Calculated properties

bixbyite indium oxide (space group Ia-3), hafnium atom occupying an indium lattice site complexed with an oxygen self-interstitial, charge 0, spin 1/2, on the In site with 6 O at a mean 2.19 Å, about C1 symmetry, nucleus: In with 6 O at 2.12 to 2.27 Å, 2.58 Å from the atom with the most spin / DD-PBE0 on HSE06 geometries (remark: this charge is never the stable one; the isotropic part lacks core polarization) / Fermi contact hyperfine parameter a of ¹¹⁵In: -82.1 MHz / anisotropic ¹¹⁵In hyperfine interaction constant b (A∥ = a + 2b): 2.79 MHz